Crystal, Space group, Functional, Result
CaSbO4, "P-1, triclinic", PBEsol, G_H 36.14 GPa; Hill Young's modulus E_H 96.54 GPa; ν_H 0.336; polycrystalline longitudinal sound velocity 5.761 km/s; polycrystalline transverse sound velocity 2.867 km/s
KV2Cl6, P-31m, SevenNet-0 (machine-learned potential), G_H 7.04 GPa; Hill Young's modulus E_H 18.51 GPa; elastic stiffness constant C11 33.04 GPa; elastic stiffness constant C12 14.23 GPa; elastic stiffness constant C13 11.18 GPa; elastic stiffness constant C33 18.46 GPa